Computed values

compound, method, remark, nearest surface Si distance from adsorbate Ta [Å], minimum Ta(ads)-Ta(surf) bond distance [Å], nearest surface Si distance from adsorbate I [Å], nearest surface Ta distance from adsorbate I [Å], "r_max(Ta–I), adsorbate-internal bonds [Å]"
TaI5 on the Si-terminated (10-12) surface of TaSi2, rev-vdW-DF2, "some starts fell apart, so it may be short-lived", 2.55, 3.38, 2.60, 2.84, 3.05